Crystal & Symmetry & Functional & Calculated band-gap energy [eV] \\
\hline
Au2AgZn & R-3m & HSE & 0.00 \\